Q: What does PBEsol on HSE06 geometries give for interstitial Ir in α-Al2O3 (space group R-3c) (charge -2, spin 1/2, about C1 symmetry, nucleus: O with 3 Al at 1.81 to 1.92 Å and 1 Ir at 2.31 Å, part of the defect, 2.31 Å from the atom with the most spin) (remark: a lower, rearranged state exists)?
A: The isotropic ¹⁷O hyperfine coupling a is -96.1 MHz, the axial ¹⁷O hyperfine coupling b (A∥ = a + 2b) is -28.0 MHz, the quadrupole coupling eQVzz/h of ¹⁷O is -3.92 MHz and the net spin on the atom (in its Voronoi cell) is 0.173 electrons.

Q: What does HSE06 give for a pair made of a B substitutional on Al and an O substitutional on N (B_Al–O_N) in AlN (charge 0, spin 1/2, about Cs symmetry, nucleus: O with 3 Al at 1.82 to 1.83 Å, part of the defect, 2.96 Å from the atom with the most spin)?
A: The isotropic ¹⁷O hyperfine coupling a is -0.31 MHz, the axial ¹⁷O hyperfine coupling b (A∥ = a + 2b) is -0.24 MHz, the quadrupole coupling eQVzz/h of ¹⁷O is 3.32 MHz, the field-gradient asymmetry η is 0.02 and the net spin on the atom (in its Voronoi cell) is 0.002 electrons.

Task: estimate the DD-PBE0 on HSE06 geometries result for Al on Hf's site next to Zr on Hf's site in monoclinic HfO2 (space group P21/c) (charge 0, spin 1/2, about C1 symmetry, nucleus: O with 3 Hf at 2.02 to 2.16 Å, 2.93 Å from the atom with the most spin) (remark: a lower, rearranged state exists).
Answer: isotropic ¹⁷O hyperfine coupling a -3.67 MHz, axial ¹⁷O hyperfine coupling b (A∥ = a + 2b) -4.41 MHz, quadrupole coupling eQVzz/h of ¹⁷O -0.98 MHz and net spin on the atom (in its Voronoi cell) 0.024 electrons

Task: estimate the r2SCAN on HSE06 geometries result for Ru on Ti's site in rutile TiO2 (space group P42/mnm) (charge +3, spin 1/2, about Cs symmetry, nucleus: O with 1 Ru at 1.84 Å and 2 Ti at 2.11 to 2.14 Å, 1.84 Å from the atom with the most spin, mean of 4 alike) (remark: in a test radical the isotropic part was over 25% off the all-electron value).
Answer: isotropic ¹⁷O hyperfine coupling a -6.51 MHz and axial ¹⁷O hyperfine coupling b (A∥ = a + 2b) -15.5 MHz